{"compound": "wurtzite GaN", "space_group": "P63mc", "system": "Rh on Ga's site, charge +1, spin 1/2, about C1 symmetry, nucleus: Ga with 4 N at 1.93 to 1.98 Å, 3.25 Å from the atom with the most spin", "method": "HSE06", "quadrupole coupling eQVzz/h of ⁶⁹Ga [MHz]": 12.9, "field-gradient asymmetry η": 0.23, "net spin on the atom (in its Voronoi cell) [electrons]": 0.007, "net s spin on the atom (in its PAW sphere) [electrons]": 0.002, "net p spin on the atom (in its PAW sphere) [electrons]": 0.003, "net d spin on the atom (in its PAW sphere) [electrons]": 0.002}